Calculated properties

SevenNet-0 (machine-learned potential) predicts that Ba2NaO6Pt (space group P4/mmm, No. 123) has a bulk modulus of 94 GPa.

HSE gives Hf3Nb3Pt2 (space group Pmm2, No. 25) (-3% uniaxial strain along [010]) a calculated band gap of 0.00 eV.

B3LYP gives Cd2BiPSe6 (space group Cmc21) a calculated band gap of 1.87 eV.

GGA-PBEsol predicts that Nb3FeCu (space group Fmmm) (-2.25% biaxial strain in the (001) plane) has a volume of 15.3 Å³/atom.

r²SCAN gives Au2GaMg (space group Fm-3m, No. 225) (+2.4% biaxial strain in the (001) plane, other dimensions held) a mean distance to the nearest neighbour of 2.848 Å, a shortest distance from Mg to its first shell of neighbours of 2.848 Å and a longest distance from Mg to its first shell of neighbours of 2.848 Å.

GGA-PBEsol gives In3Pd4SbSn2 (space group P3m1, No. 156) a density of states within about 0.2 eV of the Fermi level of 0.340 states/eV per atom.

r²SCAN gives La4Ni3PtO10 (space group P-1) (-2% biaxial strain in the (001) plane) a volume of 12.8 Å³/atom.

HSE06+BSE gives SrO2 (space group I4/mmm) (+2% uniaxial strain along [100]) a binding energy of the lowest direct exciton of 1.470 eV and a refractive index at 589 nm with excitons of 1.885.

r2SCAN+D3(BJ) predicts that Au2ClF3 (space group C2) (+5.4% shear strain between [001] and [010]) has an energy relative to the unstrained cell of -0.840 meV/atom and a shear stress of 0.027 GPa.

DFT-LDA gives CoO (space group F-43m) (spins tetrahedral) a calculated band gap of 0.00 eV.

MACE-MPA-0 (machine-learned potential) gives CrFe3Ta4 (space group P4/mmm, No. 123) a volume of 14.4 Å³/atom.

DFT-LDA predicts that FeH6LiNa2 (space group P-3m1, No. 164) (spins 120° spiral) (remark: doubtful: the smearing may have much effect on the result) has an energy relative to the parallel start of 1.029 meV per Fe atom.

HSE predicts that AgGaHg2S2Se2 (space group P1, No. 1) (on the lattice of AgHg2InSe2S2) has a calculated smallest direct gap of 0.762 eV.

GGA-PBEsol predicts that CGe5Si4SnTa (space group R3, No. 146) has a formation energy of 0.38 eV/atom.

WC gives tantalum(IV) oxide (space group I41/a, No. 88) a hole mass (harmonic mean over directions) of 2.039 m_e.

GGA-PBEsol predicts that Co4Ga2MgNb (space group P4/mmm, No. 123) has a density of states within about 0.2 eV of the Fermi level of 0.638 states/eV per atom, a spin polarisation near the Fermi level of 46.17 % and a largest spin moment on one atom of 0.303 μB.

r²SCAN predicts that AlMn5Ni6 (space group Immm, No. 71) has a density of states within about 0.4 eV of the Fermi level of 0.513 states/eV per atom, a spin polarisation near the Fermi level of -36.73 % and a largest spin moment on one atom of 3.870 μB.

r²SCAN gives Fe2IrRh6Ti3 (space group C2/m, No. 12) a density of states within about 0.4 eV of the Fermi level of 0.678 states/eV per atom, a spin polarisation near the Fermi level of -19.51 % and a largest spin moment on one atom of 3.357 μB.

MACE-MPA-0 (machine-learned potential) gives KNaO4Zn3 (space group Cm, No. 8) (+2.25% biaxial strain in the (001) plane) a volume of 14.4 Å³/atom.

HSE gives KCN (space group R3m) a calculated smallest direct gap of 7.250 eV and a hole mass (harmonic mean over directions) of 3.574 m_e.

HSE predicts that Ag7In (space group Pmmm) has a calculated band gap of 0.00 eV.

PET-OMat-S (machine-learned potential) predicts that BaInO6SrV (space group F-43m, No. 216) has a shear modulus (Hill average) of 67.87 GPa, a Young's modulus (Hill average) of 175.6 GPa, an elastic constant C11 of 245.3 GPa, an elastic constant C12 of 90.15 GPa, an elastic constant C44 of 62.08 GPa and a Poisson's ratio (Hill average) of 0.294.

r²SCAN predicts that Mg2Sb2Zn (space group P3m1, No. 156) has a bulk modulus of 49 GPa.

PET-OMAD-S+D3(BJ) (machine-learned potential) predicts that ordered Ga0.5Al0.5Sb (space group Pmm2, No. 25) has a volume of 27.9 Å³/atom.